Simulation summary

CSi9 (space group R3m) / DFT (r2SCAN) / formation energy: 0.19 eV/atom
tetragonal PtCo₃Al₄ (space group P4/mmm, no. 123) / DFT-PBEsol / bulk modulus: 197 GPa
Al4NPAs2 (space group P-42m) / DFT (r2SCAN) / lowest optical phonon at the zone centre (negative if imaginary): 118.8 cm⁻¹
cubic Mn₃Ga (space group Fm-3m, no. 225) / HISS / computed band gap: 0.00 eV [observed: Mn3Ga (tetragonal DO22, I4/mmm): band gap 0 eV (a metal, no gap)]
CuPt-ordered InAlP2 (space group R3m), +2% uniaxial strain along [0001] / DFT (r2SCAN) / volume: 23.2 Å³/atom
hexagonal Au₃Ag₂In (space group P-6m2, no. 187) / PET-OMat-S (machine-learned potential) / lowest optical phonon at the zone centre (negative if imaginary): 32.21 cm⁻¹
monoclinic AgInGa₄Te₃SSe₄ (space group Cm, no. 8) / hybrid DFT (HSE06) / highest zone-centre vibration of the computed cell: 311.8 cm⁻¹ / energy of mixing from AgInGa4S4Se4 and AgInGa4Te4Se4 in the P-42m structure: 3.43 meV/atom
BaCu2HfS4 (space group I222), +1.2% uniaxial strain along [100] / AM05 / computed band gap: 1.21 eV
orthorhombic TaMoPt₄ (space group Pmmm, no. 47) / PET-MAD-S 1.6 (machine-learned potential) / bulk modulus: 232 GPa
tetragonal Zr₅Ru₃ (space group P4/mmm, no. 123), using the Ti₅Ru₃ cell parameters / DFT (r2SCAN) / density of states within about 0.2 eV of the Fermi level: 0.541 states/eV per atom
AlGa (space group R-3m) / PET-OMat-S (machine-learned potential) / volume: 17.6 Å³/atom
cubic Mn₈CN (space group Fm-3m, no. 225) / hybrid DFT (HSE06) (remark: without LO-TO splitting) / highest zone-center phonon: 560 cm-1
cubic Ni₃Si (space group Pm-3m, no. 221), under uniaxial strain of -1% in the [110] direction / HSE03 / computed band gap: 0.00 eV [observed: unstrained Ni3Si (Pm-3m): band gap 0 eV (metallic, no gap)]
trigonal VMoC (space group P31m, no. 157) / PET-OMat-S (machine-learned potential) / elastic constant C44: 145.3 GPa / Poisson's ratio (Hill average): 0.292 / longitudinal speed of sound in a polycrystal: 7.615 km/s / transverse speed of sound in a polycrystal: 4.128 km/s / elastic Debye temperature: 603.0 K
tetragonal LaNi₂Si₂ (space group I4/mmm, no. 139) / DFT-PBEsol / volume: 15.9 Å³/atom
hexagonal RbIF₂ (space group P6₃/mmc, no. 194) / DD-r2SCANH+SOC / computed band gap: 5.53 eV